rock-salt MgSe (Fm-3m) (at 3 GPa) was studied in PBE0, where its calculated Eg equals 3.5 eV. In experiments on MgSe (zincblende, F-43m) at ambient pressure, the band gap is 4.0 eV. AuCs3Rb2Sb2 (R-3m) was studied in evGW@r²SCAN, where its calculated minimum vertical band gap equals 2.554 eV. NaKCl2 (R-3m) was studied in HSE, where its mass density equals 2.048 g/cc, its average nearest-neighbor distance ⟨dNN⟩ equals 2.947 Å, its lattice constant a equals 4.222 Å, its unit-cell edge length c equals 20.96 Å and its average distance from the Na site to its 6 nearest neighbors equals 2.892 Å. Measurements on Na0.5K0.5Cl (alloy, Fm-3m) find a density of 2.0538 g/cm³ (X-ray density from lattice constant). Within DD-RSH-CAM, monoclinic O3Y2 (C2/m) (+2.25% uniaxial strain along [100]) is found to have a calculated minimum vertical band gap of 7.282 eV. As measured, unstrained O3Y2 (Ia-3) has a band gap of 5.6 eV (approximate).